We ran r²SCAN+rVV10 on the band of the O-H stretch of weakly hydrogen-bonded OH bonded to two Al and Hf (2 modes per cell) at the reacting site before the step O-H* + (O)2HfCl2* → (O)3HfCl* + HCl (earlier: HfCl4 binds at O-H and loses Cl as HCl, then the grafted group loses Cl as HCl to another O-H) on hydroxyl-terminated α-Al2O3(0001) (15.3 μ-OH/nm²) (1.4 nm² supercell) (remark: such values missed their lab check in r2SCAN+rVV10; rough for a hydrogen-bonded group) and found that its anharmonic wavenumber (Morse estimate) is 3478 cm-1.

When the band of the O-H stretch of weakly hydrogen-bonded OH bonded to Si (the higher in wavenumber of 2 such; 2 modes per cell) at the reacting site before the step O-SiMe3* + BCl3 → O-BCl2* + SiMe3Cl (earlier: SiMe3(NMe2) binds at O-H and loses NMe2 as HNMe2) on α-cristobalite SiO2(101) with 4.9 single silanols per nm² (1.6 nm² cell) is calculated with r²SCAN+rVV10 (remark: such values missed their lab check in r2SCAN+rVV10; rough for a hydrogen-bonded group), the anharmonic wavenumber (Morse estimate) is 3557 cm-1.